Task: estimate the HSE result for Ru on Zr's site in monoclinic ZrO2 (P21/c) (charge +1, spin 3/2, about C1 symmetry, nucleus: Zr with 7 O at 2.05 to 2.33 Å, 3.37 Å from the atom with the most spin) (remark: not checked against measurements).
Answer: ⁹¹Zr quadrupole coupling constant CQ -29.8 MHz and ηQ 0.33